First-principles data

[PBE] Ce₂O₂Te(101) surface (I4/mmm), 3.9 Å thick film: spin polarisation near the Fermi level = 99.83 %, maximum spin magnetic moment on a single atom = 0.888 μB
[PBE] molybdenum cobalt silicide MoCoSi (F4̄3m), (110)-oriented surface, 3.9 Å thick film (remark: doubtful): spin polarisation near the Fermi level = -5.06 %
[PBEsol] CrB2, (11-20) film, about 7 Å thick, with W for the outermost Cr (remark: doubtful): spin polarisation near the Fermi level = 12.34 %
[PBEsol] MnZn (Pm-3m), (110) surface, 4.2 Å film (remark: doubtful): spin polarisation near the Fermi level = -65.06 %